Computed values

C9H11NO6S (space group P-1) was studied in r2SCAN+rVV10, where its electron effective mass m* equals 17.00 m_0.